Simulation summary

Formula; Case; Method; Remark; E_TS − E(gas-phase reactant) [eV]
the reaction Ru(CO)4* → Ru(CO)3* + CO* on Ru(0001) precovered with 3.9 H per nm²; 1.02 nm² cell; r²SCAN+rVV10//rev-vdW-DF2; "the same calculation in rev-vdW-DF2 missed its lab check on clean surfaces' barriers; the search may have missed a lower arrangement of the layer; an earlier saddle may be higher"; -4.34
MoBr4* → MoBr3* + Br* on Mo(110) precovered with 5.3 I/nm²; 1.12 nm² cell; r²SCAN+rVV10//rev-vdW-DF2; "the same calculation in rev-vdW-DF2 missed its lab check on clean surfaces' barriers; the barrier may be too high, as the path starts above the reactants' lowest state; the layer rearranges into a higher form than its reference, and a lower one may exist; the barrier may be too low, as DFT didn't follow the whole path"; -1.75